Computed values

With PBEsol, we obtain for the undoped Σ9 (221)[11̄0] symmetric-tilt GB of fcc Al (pulled along its normal at 0 K with the lateral lattice held, 80-site bicrystal 5.6 Å across at its narrowest with boundaries 14 Å apart, 450 eV cutoff) (remark: not checked against measurements) a last normal stress before it first gives way of 8.8 GPa.